bare (-111) surface of monoclinic HfO2 / HSE06 ΔSCF on r2SCAN+rVV10 geometries (remark: its lab check passed, but had no case like this; its calibration, in a metal, may not carry over) / core-level Hf 4f7/2 binding energy (interior line, about 4 Å deep, from the vacuum level, calibrated to one measured line): 21.54 eV